DFT results

formula & case & theory & remark & result \\
\hline
F-43m InP containing 3.1×10²⁰ cm⁻³ of Be_In defects (1.56% of In sites) & periodic dopant array, charge state q = 0, cell fixed to the undoped r2SCAN+rVV10 lattice, no SOC & r2SCAN & not checked against measurements & number of free holes per dopant atom 1 \\
AlCl3(ads) on bare monoclinic-phase HfO2(-111) & non-dissociative adsorption, θ = 0.76 nm⁻² & r2SCAN+rVV10 & not checked against measurements & binding energy relative to ½ Al2Cl6 (negative = more stable than ½ Al2Cl6) -2.88 eV \\
amorphous InGaZnO_x (In/Ga/Zn molar ratio 5/1/3) & In atom (bonded to 6 O; 2.93 Å from the defect) at interstitial H (charge -1; as a hydroxyl; nearest metals Zn at 2.4 Å, In at 2.5 Å, In at 2.6 Å, In at 2.9 Å and In at 3.1 Å) & HSE06 on r2SCAN geometries & such values missed their lab check, which had only other elements; a learned potential made the glass; it may ionize in a larger cell; metals trap two of the electrons, and in HSE06 such forms are almost never as stable as charge +1; includes a lasting rearrangement of the glass & ¹¹⁵In quadrupole coupling C_Q (eQV_zz/h) 123 MHz \\
abstraction reaction GaF3 + SiH3 → GaF2 + SiH3F in the gas phase & - & CCSD(T)//ωB97X-D3(BJ) & the same calculation in ωB97M-V missed its lab check on activation energies; its basis overbinds saddles with such heavy atoms, so the barrier is probably too low & doublet TS enthalpy relative to isolated reactants (T = 298 K) -30.2 kJ mol⁻¹ \\